SevenNet-0 (machine-learned potential) predicts that orthorhombic LaCu₂BiO₂Se₂ (Cmm2) has an enthalpy of formation of -1.35 eV/atom.